[r²SCAN] a-InGaZnO4, Ga atom (bonded to 4 O; 3.99 Å from the defect) at an O vacancy holding one H (charge +1; as H on metal; the missing O was bonded to 1 In, 1 Ga and 1 Zn; nearest metals Ga at 1.8 Å, Zn at 2.1 Å, In at 2.4 Å, Zn at 3.0 Å and Ga at 3.5 Å) (remark: such values missed their lab check; a learned potential made the glass; includes a lasting rearrangement of the glass; the sign means little, as η is near 1): C_Q(⁷¹Ga) = -6.0 MHz, quadrupole asymmetry parameter η = 0.91